Calculated properties

Q: What does ωB97M-V//ωB97X-D3(BJ) give for gaseous RhH3F3 (remark: a species has a lower, rearranged form)?
A: The ground-state spin multiplicity (2S+1) is 4.

Task: estimate the RPBE ΔSCF on r²SCAN+rVV10 geometries result for a surface Pt atom (bonded to 8 Pt, and to Al of the adsorbate; level with the adsorbate-free surface's top heavy atom; one of 3 alike) beside the adsorbed product of the step AlMe2* → AlMe* + Me* (earlier: AlMe3 monomer dissociates at its bond to Me) on clean Pt(111) (coverage 0.94 per nm²) (remark: its lab check passed, but had no case like this; one Me had left the Al atom beforehand, which the equation doesn't show; the program warned about the relaxation's electronic state; the product may have lower forms).
Answer: Pt 4f7/2 core-level binding energy (CLBE, Fermi-level reference, aligned to one measured peak) 70.75 eV and Pt 4f7/2 BE shift from the substrate signal -0.31 eV

Task: estimate the rev-vdW-DF2 result for an ordered monolayer of the phosphonic acid C2H7O3P (R-PO(OH)2 → RPO3H* + ½ H2, R = ethyl) on clean Ir(111) (3.93 molecules per nm², 1 per cell) (remark: this kind of calculation missed its lab check; such changes were mostly too negative).
Answer: work function change upon coating -2.05 eV

Task: estimate the DFT (r2SCAN) result for substitutional Cl at the O site in low-density amorphous InGaZnO4 (ρ = 4.75 g/cm³) (at an O site originally bonded to Zn at 2.06 Å, In at 2.07 Å, In at 2.09 Å) (remark: a learned potential made the glass; not checked against measurements; one site in one model; includes a lasting rearrangement of the glass).
Answer: Fermi level, counted upwards from the conduction band minimum, at which the ion takes two electrons and parts into a neutral O vacancy and a distant ion (charge +1) -0.18 eV

Q: What does DFT (r2SCAN) give for an O vacancy holding one H (charge -1; with two electrons trapped on metals) in glassy Ga2O3 (remark: not checked against measurements; a learned potential made the glass; without the cell's charged background, about 0.2 eV higher per unit of positive charge; with the core hole its sign may differ; some sites aren't minima in HSE06; some sites include a lasting rearrangement of the glass)?
A: The initial-state O 1s core-level shift (CLS) in binding energy versus the same atoms in the pristine host, averaged first over O within a 4 Å radius of the defect and then over 27 defect sites is -0.10 eV, the initial-state chemical shift of the O 1s binding energy (average for neighbouring O atoms up to 4 Å from the defect, relative to their own defect-free values, lower end of the range over 27 sites) is -0.26 eV and the initial-state O 1s ⟨EB(with defect) − EB(without defect)⟩ over the same O atoms within 4 Å of the defect (maximum of 27 sites) is 0.27 eV.

Q: What does r²SCAN+rVV10 give for one Ca atom on free-standing graphene with a divacancy whose 4 rim atoms are replaced by N and O in turn (at the transition state for passing through)?
A: The d⊥ from the sheet mid-plane is 1.18 Å, the Bader partial charge of calcium is 1.59 e, the distance of closest approach between Ca and O atoms is 2.12 Å, the distance of closest approach between Ca and N atoms is 2.26 Å and the ΔE_def(sheet) is 2.60 eV.

Task: estimate the PBEsol on HSE06 geometries result for a Ta substitutional on Hf complexed with H in an interstitial position in monoclinic HfO2 (charge +1, spin 1/2, about C1 symmetry, nucleus: Hf with 7 O at 2.04 to 2.24 Å, 3.37 Å from the atom with the most spin) (remark: hardly checked against measurements for such a metal; this charge is never the stable one; the isotropic part lacks core polarization).
Answer: isotropic hyperfine coupling constant of ¹⁷⁷Hf 27.4 MHz and ¹⁷⁷Hf anisotropic hyperfine parameter b (A∥ = a + 2b) -0.53 MHz

Task: estimate the ωB97M-V/SMD//B3LYP-D4 result for the intermediate in the aqueous oxidation of the Si-Si bond of Si(OH)F-Si on an edge of a ten-atom cage cut from silicon and capped with H, as on a (100) face (a cluster model of silicon) by ClO⁻ (3 further explicit waters, etchant at 1 mol/L, multistep oxidation; at this point: adduct).
Answer: Wiberg bond index of the Si–Si bond to the leaving group 0.83, intrinsic atomic orbital (IAO) charge on the Si center 1.17 e and q_IAO(leaving Si) -0.03 e

Task: estimate the optB88-vdW//rev-vdW-DF2 result for the reaction 22/7 Mo5Si3(s) + Mo(C6H6)2(g) → 33/7 MoSi2(s) + 12 MoC(s) + 6 H2(g) (remark: this method missed its lab check, putting depositions too far uphill).
Answer: electronic energy of reaction -3.65 eV, free energy change of the reaction at 200 °C, 1 bar of each gas -7.32 eV, free energy change of the reaction at 300 °C, 1 bar of each gas -7.76 eV and free energy change of the reaction at 400 °C, 1 bar of each gas -8.23 eV

Task: estimate the LAK on r²SCAN geometries result for an O atom (bonded to 2 In and 1 Ga; 2.77 Å from the defect) at interstitial H (charge +1; as a hydroxyl; nearest metals In at 2.6 Å, Zn at 2.7 Å, In at 2.7 Å, Ga at 2.7 Å and In at 3.0 Å) in amorphous In-Ga-Zn-O (In:Ga:Zn = 2:1:2) (remark: such values missed their lab check; a learned potential made the glass).
Answer: C_Q(¹⁷O) 4.58 MHz

Q: What does ωB97M-V/SMD//B3LYP-D4 give for the reaction Ge(GeH3)(OH)2-GeH3 + HF2⁻ (Ge-Ge cleavage, aqueous, Ge cluster model) (1 further explicit water, etchant at 1 mol/L, associative path) (remark: this method missed its lab check; with so few waters the separated reactants lie too high, so the etchant seems too reactive)?
A: The ΔG of the reactant complex vs. separated reactants (25 °C) is 17.5 kJ/mol, the Gibbs free energy of the first transition state (Ge-F bond formation) relative to the separated reactants at 25 °C is 56.9 kJ/mol, the ΔG(INT1, adduct) at 25 °C relative to separated reactants is 35.7 kJ/mol, the relative Gibbs energy of TS2 (Ge-Ge cleavage, 25 °C, separated reactants = 0) is 107.7 kJ/mol, the G_rel of intermediate 2 after bond scission and attachment of a new group to the center (25 °C, reference: separated reactants) is 106.7 kJ/mol and the ΔG(TS3, 2 H transfers) vs. separated reactants at 25 °C is 112.8 kJ/mol.

Q: What does HSE06 on r²SCAN geometries give for an O atom (of a hydroxyl; neighbours Ga at 1.84 Å (which has 4 O), Zn at 2.08 Å (4 O); H at 0.981 Å; 0.98 Å from the defect) at interstitial H (charge +1; as a hydroxyl; nearest metals Ga at 2.4 Å, Zn at 2.5 Å, Ga at 3.0 Å, Ga at 3.1 Å and Ga at 3.2 Å) in amorphous Ga-Zn oxide (Ga:Zn = 5:1) (remark: such values missed their lab check; a learned potential made the glass)?
A: The C_Q(¹⁷O) is -6.04 MHz and the quadrupolar asymmetry parameter ηQ is 0.66.